Computed values

[HSE06+D3(BJ)] Hf3PtS8 [P2/m], ultrathin sheet, layer count 1 (remark: doubtful: it includes the strain energy of another functional's geometry): formation enthalpy = -1.37 eV per atom
[PET-OMat-S (machine-learned potential)] Rh2Si [Pnma], Al_Si defect, 1 out of 8: ΔE_sub = 0.20 eV
[r2SCAN+D3(BJ)] CaCuZnAl [R3m], (11-20) surface, 8.5 Å film: density of states within about 0.2 eV of the Fermi energy = 0.457 states/eV per atom
[r2SCAN] CaRhGe2 [C2/m], neutral Vac_Rh defect, 32-atom cell, chemical potentials of the pure elements: formation enthalpy = 2.00 eV
[HSE06] ScAgSnS3 [Cmcm], (010) face, film 13.7 angstroms in thickness: calculated direct band gap = 2.181 eV
[r2SCAN+D3(BJ)] scandium aluminate perovskite, (100) face, film 7.8 angstroms in thickness: ionization energy = 6.74 eV
[r2SCAN+SOC] ZrCu2In [Fm-3m], (110) surface, 6.7 Å film: specific surface energy = 1.59 J/m²
[PBEsol] InGaWO6 [P-421m]: bulk modulus B = 198 GPa
[r2SCAN+SOC] H-phase Ti2AlC, Se_C defect, 1 out of 8: density of states within about 0.4 eV of the Fermi energy = 0.426 states/eV per atom
[MACE-MPA-0 (machine-learned potential)] YNiZnSi2 [I-4m2], (100) surface, 5.9 Å film: specific surface energy = 1.46 J/m²
[LDA] CaScZnGa [F-43m], (110) surface, 12.2 Å film: electron work function = 2.85 eV
[HSE06] FeIr3 [P4/mmm], Pd_Fe defect, 1 out of 8 (remark: doubtful): net spin magnetic moment per cell = 4.975 Bohr magnetons
[GFN1-xTB (tight binding)] GeSi5C6 [Cm], Al_Si defect (site 4 of 5), doped with 6.67% aluminum: density of states within about 0.4 eV of the Fermi energy = 0.080 states/eV per atom
[r2SCAN] MnIrPt2 [P4/mmm], neutral Mn_Ir defect, supercell size: 32 atoms (remark: doubtful: the run may have ended in a false, metastable or unconverged electronic or spin state): net spin magnetic moment per cell = 4.431 Bohr magnetons
[rev-vdW-DF2] Sn3Si5 [Pm], neutral Vac_Si defect (site 2 of 5), supercell size: 32 atoms: calculated energy gap between occupied and unoccupied states = 0.000 eV
[HSE06] IrIn3 [Cmcm], (010) face, film 9.6 angstroms in thickness: electron work function = 3.95 eV
[HSE06] TiMo2Al8 [Cm], Cr substituting for Mo (next to 12 Al), 1 in 10: density of states within about 0.4 eV of the Fermi energy = 0.302 states/eV per atom
[HSE12s] GeBi2S2Te2 [R3m], sheet, 1 layer (remark: doubtful): ionization energy = 5.15 eV
[r2SCAN] MnAu3, (0001) thin film, approximately 9 Å thick, with Pd on the outermost Au sites: electron work function = 4.71 eV
[PBEsol] In5Sn2Bi4 [P2/m], neutral Bi-on-In antisite (site 2 of 3), 33-atom cell: density of states within about 0.4 eV of the Fermi energy = 0.505 states/eV per atom
[BEEF-vdW] La4Sn2O [P21/m]: density of states within about 0.4 eV of the Fermi energy = 0.893 states/eV per atom
[HISS] Cd5S3SeTe [Imm2]: calculated direct band gap = 1.729 eV
[MACE-MPA-0 (machine-learned potential)] TiRuP [P-62m]: formation enthalpy = -1.03 eV per atom
[mTASK] SnPtS2Se2 [C2/m], ultrathin sheet, 2-layer-thick film: electron affinity χ = 4.52 eV
[r2SCAN] AcAuAsH [P3m1], neutral Au_i defect, supercell size: 32 atoms: largest displacement magnitude among host-lattice atoms = 0.433 Å
[HSE06] BaSrB2F10 [Imm2]: calculated E_g = 9.12 eV
[optPBE-vdW] Sc4Zn [I4/mmm], Li_Zn defect, 1 out of 5: density of states within about 0.4 eV of the Fermi energy = 1.548 states/eV per atom
[r2SCAN+SOC] Sr2Ir4InSb3 [P-4m2]: density of states within about 0.4 eV of the Fermi energy = 0.521 states/eV per atom
[r2SCAN] TiPd2Au4 [C2/m], (100) surface, 9.0 Å film: density of states within about 0.2 eV of the Fermi energy = 0.548 states/eV per atom
[SevenNet-l3i5 (machine-learned potential)] Ti3Pd5 [P4/mmm], Ta_Ti defect (next to 9 Pd and 5 Ti), 1 out of 12: ΔE_sub = 0.56 eV
[HSEsol] LiSr3Ru2O9 [P-3]: density of states within about 0.4 eV of the Fermi energy = 0.411 states/eV per atom
[PBEsol+DMFT] L12 Ni3Ge, Bi_Ge defect, 1 out of 8: long-time d-shell moment in the paramagnet (maximum over sites) = 0.079 Bohr magnetons, largest instantaneous d-shell magnetic moment = 1.006 Bohr magnetons